DFT results

inward diffusion of N at the Cu(100) surface (1.7 N atoms/nm², from its most stable site up to 2.15 Å deep to that 2.15 to 4.3 Å deep) was studied in rev-vdW-DF2 + harmonic transition-state theory, where its log10 of the rate constant in s⁻¹ (200 °C) equals 7.6, its log10 of the rate constant in s⁻¹ (300 °C) equals 8.5 and its log10 of the rate constant in s⁻¹ (400 °C) equals 9.2.
rutile TiO2 with 2 Al for Ti and 1 O vacancy in 8 formula units (lowest arrangement found, (001) film at +1% biaxial strain, space group Cm, the ideal rutile cell's axes a ≤ b, single domain at 0 K and fixed strain) was studied in r2SCAN+rVV10 with PBEsol's Born charges and ε∞ (remark: this method missed its lab check; r2SCAN+rVV10 missed a lab check of how strain shifts anatase's soft mode; undoped rutile TiO2 comes out much too soft), where its polarization induced by 1 MV/cm (normal to the film, in the softer sense) equals 6.28 μC/cm² and its energy density stored at 1 MV/cm (normal to the film, in the softer sense) equals 3.13 J/cm³.
TiCl adsorbate on Al3Ti(110), Al-terminated was studied in rev-vdW-DF2, where its shortest bond from adsorbate Ti to surface Al equals 2.64 Å and its Ti-Cl bond length within the adsorbate equals 2.22 Å.
ZrO2 in the monoclinic P21/c phase, La substituting on 12.5% of cation sites and F on 6.25% of anion sites (zero external stress, random alloy modelled by one Zr28La4O60F4 SQS) was studied in r2SCAN+rVV10, where its monoclinic angle equals 98.6 degrees and its volume per cation site equals 36.77 Å³.
An arsenic atom occupying a silicon lattice site in alpha-quartz silicon(IV) oxide (P3221) (charge 0, spin 1/2, about C2 symmetry, nucleus: As with 4 O at 1.74 to 1.82 Å, part of the defect and with the most spin) was studied in HSE (remark: this charge is never the stable one), where its quadrupole coupling eQVzz/h of ⁷⁵As equals -76.1 MHz, its field-gradient asymmetry η equals 0.50, its net spin on the atom (in its Voronoi cell) equals 0.401 electrons, its net s spin on the atom (in its PAW sphere) equals 0.166 electrons, its net p spin on the atom (in its PAW sphere) equals 0.088 electrons and its net d spin on the atom (in its PAW sphere) equals 0.017 electrons.
Within r2SCAN+rVV10, a free-standing (010) film of 6 cation layers cut from polar orthorhombic (Pca21) HfO2 (polar axis c, with 2 NH3 taken up on each face per 26 Å² cell) (remark: not checked against measurements) is found to have a spacing between cation layers 1 and 2 (counted from the surface, mean of both faces) of 2.287 Å, a spacing between cation layers 2 and 3 (counted from the surface, mean of both faces) of 2.689 Å and a spacing between cation layers 3 and 4 (counted from the surface, mean of both faces) of 2.319 Å.
the transition state of the gas-phase oxidative addition Ru(C2H5)Cp(CO) + SiH4 → RuH(C2H5)(SiH3)Cp(CO) (on the singlet potential energy surface) was studied in ωB97X-D3(BJ), where its magnitude of the imaginary frequency equals 100 cm-1 and its total Hirshfeld charge on the first reactant's atoms equals 0.04 e.
Within CCSD(T)//ωB97X-D3(BJ), the gas-phase dissociative ionization e⁻ + Ru(allyl)(CO) → Ru(CO)⁺ + allyl + 2 e⁻ (remark: not checked against measurements; a large triples correction) is found to have a thermochemical threshold energy at 0 K of 10.54 eV.
An O atom (bonded to 1 In, 1 Ga and 1 Zn; 3.08 Å from the defect) at an O vacancy (charge 0; the missing O was bonded to 2 In and 1 Zn; nearest metals In at 2.1 Å, In at 2.2 Å, Zn at 2.5 Å, Zn at 2.8 Å and Zn at 3.6 Å) in InGaZnO4 in a low-density amorphous state at 4.75 g/cm³ was studied in HSE06 on r2SCAN geometries (remark: such values missed their lab check; a learned potential made the glass), where its quadrupole coupling C_Q of ¹⁷O equals 5.79 MHz.
Within transition-state theory on optB88-vdW//r2SCAN+rVV10 (no better than guessing on published processes), the initial uptake of MoCl5 after the inhibitor pyrrole (100 Pa; a full layer wherever it stays) on bare W(110) versus amorphous Si3N4 with 4.3 NH2 and 4.3 NH per nm² (precursor at 10 Pa) (remark: r2SCAN+rVV10 missed its lab check on sticking probabilities; first steps on ideal surfaces, not a film's selectivity; one patch of a glass that a learned potential made; the limits are for a further step that takes 1 s or no time; the slab has a lower form; this approach missed its lab check on selectivity; uptake on Si3N4 is rough; uptake on W(110) is rough) is found to have a lower limit of log10 of the uptake rate on W(110) over that on Si3N4 (400 °C) of -1.3 and a upper limit of log10 of the uptake rate on W(110) over that on Si3N4 (400 °C) of 0.0.
Within RPBE + transition-state theory with r2SCAN vibrations, Al3Zr (zirconium trialuminide) (Pm-3m) (stoichiometric compound) (remark: the same calculation in r2SCAN missed its lab check on diffusion in compounds; a lower path may exist) is found to have a Arrhenius activation energy at 300 °C of the net-transport (not tracer) diffusivity of Zr of 2.27 eV, a log10 of the net-transport (not tracer) diffusivity of Zr in cm²/s at 100 °C of -32.4, a log10 of the net-transport (not tracer) diffusivity of Zr in cm²/s at 300 °C of -21.5 and a log10 of the net-transport (not tracer) diffusivity of Zr in cm²/s at 400 °C of -18.6.
Within transition-state theory with Eckart tunneling on r2SCAN-D4//ωB97X-D3(BJ), the addition WO2Cl2(g) + Si2H6(g) → WO(SiH3O)(SiH3)Cl2(g) (remark: not checked against measurements; may be far slower at low pressure) is found to have a log10 of the rate constant in cm³ molecule⁻¹ s⁻¹ (100 °C, high-pressure limit) of -31.2, a log10 of the rate constant in cm³ molecule⁻¹ s⁻¹ (200 °C, high-pressure limit) of -27.8, a log10 of the rate constant in cm³ molecule⁻¹ s⁻¹ (300 °C, high-pressure limit) of -25.5 and a log10 of the rate constant in cm³ molecule⁻¹ s⁻¹ (400 °C, high-pressure limit) of -23.9.
Within r²SCAN, N at a Σ = 11 (332)[1-10] symmetric tilt GB in body-centred cubic Mo (1 solute atom per 0.93 nm²) (remark: only its sign was checked against measurements) is found to have a Rice-Wang change in the work of separation per solute atom (negative if embrittling) (solute left where the cleavage finds it) of 0.12 eV and a change in the work of separation per area (solute left where the cleavage finds it) of 0.02 J/m².
the gas-phase reaction MoH2Cp2 + Si(OH)(OSiH3)3 → MoH(OSi(OSiH3)3)Cp2 + H2 (second reactant: a molecular model of a lone silanol; surface modeled: silica) was studied in r2SCAN-D4//ωB97X-D3(BJ) (remark: not checked against measurements), where its reaction enthalpy at 298 K equals -23.4 kJ/mol.
Within B3LYP-D4/C-PCM, the intermediate that forms when the F⁻ ion cleaves the Si–C bond of an aqueous Si(NH2)3-CH2SiH3 cluster representing SiCN (3 further explicit waters, etchant at 1 mol/L, associative path; at this point: adduct) is found to have a Si-C distance (bond to the leaving group) of 1.907 Å, a Si-F distance (new bond) of 1.807 Å and an angle between the new bond and the bond to the leaving group of 90 degrees.
Within DD-r2SCAN, an osmium atom occupying a zirconium lattice site in monoclinic zirconium(IV) oxide (P21/c) (total spin moment of 0 μB in the -2 charge state and 1 μB in the -3 charge state, with a metastable structure in the -2 charge state) (remark: a lower electronic state was found; one charge is never the lowest (negative U); one vibration describes it poorly; the host also self-traps holes; from an extrapolated curve; such barriers missed their lab check, and real ones can be far lower) is found to have a Marcus capture barrier (hole capture at charge -3) of 0.61 eV.
Within r2SCAN+rVV10, the etch step *Ga + *OH + HCl(g) → *Ga-Cl + H2O(g) (HCl turning OH into H2O) on GaN(0001), with OH on three in four of the top Ga atoms and H2O on the rest (1.05 nm² cell) (remark: not checked against measurements; a better way to the gas may need less; a higher saddle may lie on the way; other bonds change too; the polar slab has an unscreened field; the saddle covers only a later part of the step; the saddle may be that of another motion; the surface is metastable, as it has a lower form) is found to have an overall barrier (largest rise from any state to a later one, desorption included) of 0.52 eV.
interstitial Cl in amorphous Ga-Zn oxide (Ga:Zn = 5:1) (at a site where it rests at charge -1 as a chloride ion, with Cl bonded to Ga at 2.30 Å, Zn at 2.33 Å, Zn at 2.81 Å, Fermi level at the conduction band minimum, against ½Cl2) was studied in HISS (remark: a learned potential made the glass; not checked against measurements; one site in one model; includes a lasting rearrangement of the glass), where its formation energy (charge -1) equals -1.42 eV.
Within r2SCAN on HSE06 geometries, a fluorine atom occupying an oxygen lattice site complexed with the oxygen vacancy in corundum (aluminum(III) oxide) (charge 0, spin 1/2, about C1 symmetry, nucleus: F with 3 Al at 1.77 to 2.07 Å, part of the defect, 2.53 Å from the atom with the most spin) is found to have a net spin on the atom (in its Voronoi cell) of 0.087 electrons.
Within r²SCAN, Cl_O in amorphous In-Zn oxide (In:Zn = 5:1) (charge -1, as a chloride ion, with two electrons trapped near it, with Cl bonded to Zn at 2.33 Å, In at 2.64 Å, In at 2.80 Å) (remark: a learned potential made the glass; in a larger cell the conduction band may take its electrons) is found to have a highest harmonic wavenumber of the defect's atoms, with the host held of 235 cm-1 and a Bader charge of that Cl of -0.68 e.
the aqueous cleavage of the Si-N bond of Si(OSiH3)(NH2)2-NHSiH3 (a cluster model of silicon oxynitride) by acid hydrolysis with H3O⁺ (3 further explicit waters, etchant at 1 mol/L, associative path) was studied in ωB97M-V/C-PCM//B3LYP-D4 (remark: this method missed its lab check), where its Gibbs energy of the fourth intermediate relative to the separated reactants (adduct, 25 °C) equals -35.5 kJ/mol, its Gibbs energy of the fifth transition state relative to the separated reactants (3 H transfers, 25 °C) equals -1.2 kJ/mol, its Gibbs energy of the fifth intermediate relative to the separated reactants (adduct, 25 °C) equals -76.9 kJ/mol, its Gibbs energy of the sixth transition state relative to the separated reactants (Si-N breaks, 25 °C) equals -53.6 kJ/mol and its Gibbs energy of the product complex relative to the separated reactants (25 °C) equals -99.1 kJ/mol.
Within r²SCAN, an O atom (bonded to 1 In, 1 Ga and 2 Zn; 3.87 Å from the defect) at interstitial H (charge -1; as H on metal; nearest metals Ga at 1.6 Å, Zn at 2.1 Å, Ga at 2.7 Å, Ga at 3.1 Å and Ga at 3.2 Å) in amorphous In-Ga-Zn oxide (In:Ga:Zn = 1:2:1) (remark: such values missed their lab check; a learned potential made the glass; usually not the lowest form at this charge; includes a lasting rearrangement of the glass) is found to have a quadrupole coupling C_Q of ¹⁷O of -2.57 MHz and a field-gradient asymmetry η of 0.63.
Within RPBE//rev-vdW-DF2, Ti(CH3CH(CH3)O)3(NH) adsorbed on N/Ti-terminated TiN(100) (remark: the same calculation in rev-vdW-DF2 missed its lab check) is found to have a formation energy (against Ti(s), CH4(g), H2O(g), NH3(g) and H2(g)) of 4.43 eV.
the gas-phase reaction RhCl3 + SiH4 → RhHCl2 + SiH3Cl was studied in ωB97M(2)//PBE0-D3(BJ) (remark: not checked against measurements; a ground state's spin is unsure; the reactants first form a complex; the products need a change of spin; a lower saddle may have been missed; oxidative addition wasn't searched), where its activation enthalpy at 298 K (one step, from separated reactants) equals -68.3 kJ/mol.